Simulation summary

According to r2SCAN, interstitial H (charge -1) in amorphous InGaZnO_x (In/Ga/Zn molar ratio 10/1/1) (remark: not checked against measurements; a learned potential made the glass; with the core hole its sign may differ; some sites aren't minima in HSE06; some sites include a lasting rearrangement of the glass; most sites probably have a lower form) has a 1σ scatter in the initial-state O 1s XPS binding-energy shift among 28 sites, each averaged over the O within 4 Å of the defect, relative to the same atoms without it of 0.10 eV.
At the r2SCAN level, an O vacancy holding one H (charge -1; with two electrons trapped on metals) in amorphous InGaZnO_x (In/Ga/Zn molar ratio 1/3/6) (remark: not checked against measurements; a learned potential made the glass; with the core hole its sign may differ; some sites may ionize in a larger cell; some sites aren't minima in HSE06; some sites include a lasting rearrangement of the glass; most sites are probably less stable than at charge +1) shows a 1σ scatter in the initial-state O 1s XPS binding-energy shift among 31 sites, each averaged over the O within 4 Å of the defect, relative to the same atoms without it of 0.09 eV.
According to r2SCAN, an O vacancy holding two H (charge +2) in amorphous indium zinc oxide with an atomic In:Zn ratio of 1:1 (remark: not checked against measurements; a learned potential made the glass; with the core hole its sign may differ; some sites aren't minima in HSE06; some sites include a lasting rearrangement of the glass) has a spread (1σ) of the initial-state O 1s BE shift among 7 sites, each the average over O within 4 Å of the defect not in hydroxyls, relative to the same atoms in the defect-free structure of 0.07 eV.
At the r2SCAN level, an O vacancy (charge +2) in amorphous InGaZnO_x (In/Ga/Zn molar ratio 3/1/1) (remark: not checked against measurements; a learned potential made the glass; with the core hole its sign may differ; some sites aren't minima in HSE06; some sites include a lasting rearrangement of the glass) shows a 1σ scatter in the initial-state O 1s XPS binding-energy shift among 34 sites, each averaged over the O within 4 Å of the defect, relative to the same atoms without it of 0.10 eV.
At the r2SCAN level, an O vacancy holding two H (charge +2) in amorphous InGaZnO_x (In/Ga/Zn molar ratio 2/3/1) (remark: not checked against measurements; a learned potential made the glass; with the core hole its sign may differ; some sites include a lasting rearrangement of the glass) shows a spread (1σ) of the initial-state O 1s BE shift among 8 sites, each the average over O within 4 Å of the defect not in hydroxyls, relative to the same atoms in the defect-free structure of 0.08 eV.